Calculated properties

compound & space group & method & result \\
\hline
C₁₄H₁₇N₃O₃ & #2 & r2SCAN+rVV10 & H–O nearest-neighbor distance 0.98 Å; C–H nearest-neighbor distance 1.08 Å; O–N nearest-neighbor distance 1.23 Å; C–N nearest-neighbor distance 1.29 Å; nearest-neighbour N–N distance 1.37 Å; nearest-neighbour C–C distance 1.38 Å \\
Pu2Br5 & P21/m & r2SCAN+rVV10 & saturation magnetization 0.59 T; spin polarisation P(E_F) 100 % \\